DFT results

asymmetric 35.4° grain boundary (1 -4 1)/(-11 -4 5) (Σ27) in CsCl-type RuAl by RPBE (remark: not checked against measurements) => grain boundary energy 1.59 J/m²
bcc Mo Σ3[1-10](22-1)/(001) ATGB by RPBE (remark: the same calculation in r2SCAN missed its lab check) => grain boundary energy 1.243 J/m²
Σ = 11 (554)/(-1-18) asymmetrical tilt boundary about the [1-10] axis in f.c.c. aluminum by r2SCAN (remark: this method missed its lab check) => grain boundary energy 0.478 J/m², excess volume per area 0.26 Å
Σ17(223) symmetric grain boundary with a [1-10] tilt axis in FCC Rh by r2SCAN (remark: this method missed its lab check) => grain boundary energy 1.18 J/m², excess volume per area 0.19 Å
Σ41 (910)[001] symmetric tilt grain boundary in fcc Cu by PBEsol (remark: the same calculation in r2SCAN missed its lab check; may depend on the cell's size) => grain boundary energy 0.793 J/m²
the (-112) twin boundary in monoclinic ZrO2 by HSE06 (remark: not checked against measurements; a lower structure may exist; may depend on the cell's size) => grain boundary energy 1.287 J/m²
(40-43) TB in WC-type MoP by RPBE (remark: not checked against measurements) => grain boundary energy 1.558 J/m²
Σ17 (410)[001] symmetric tilt grain boundary in bcc Ta by r2SCAN (remark: this method missed its lab check) => grain boundary energy 1.484 J/m², excess volume per area 0.18 Å
the Σ51 (772)[1-10] symmetric tilt grain boundary in bcc W by r2SCAN (remark: this method missed its lab check) => grain boundary energy 2.699 J/m², excess volume per area 0.32 Å
the Σ17 (410)[001] symmetric tilt grain boundary in fluorite NiSi2 by PBEsol (remark: not checked against measurements; a lower structure may exist) => grain boundary energy 1.102 J/m²
the Σ9 (771)/(-5-57)[1-10] asymmetric tilt grain boundary in diamond-cubic C by PBEsol (remark: not checked against measurements; a lower structure may exist) => grain boundary energy 2.778 J/m²
[1-100] symmetric tilt grain boundary with boundary plane (11-23) in hcp Re by r2SCAN (remark: this method missed its lab check) => grain boundary energy 1.494 J/m², excess volume per area 0.23 Å
the (201)[010] symmetric tilt grain boundary in rutile TiO2 by r2SCAN (remark: not checked against measurements; may depend on the cell's size) => grain boundary energy 1.104 J/m², excess volume per area 0.63 Å
(22-41)[1-100] STGB in hcp Hf by PBEsol (remark: the same calculation in r2SCAN missed its lab check; may depend on the cell's size) => grain boundary energy 0.693 J/m²
Σ7 (321)[-111] symmetric tilt grain boundary in fluorite CoSi2 by PBEsol (remark: not checked against measurements; may include another fault beside the boundary; a lower structure may exist) => grain boundary energy 1.200 J/m²
(10-14)[1-210] STGB in hcp Ru by RPBE (remark: the same calculation in r2SCAN missed its lab check) => grain boundary energy 1.696 J/m²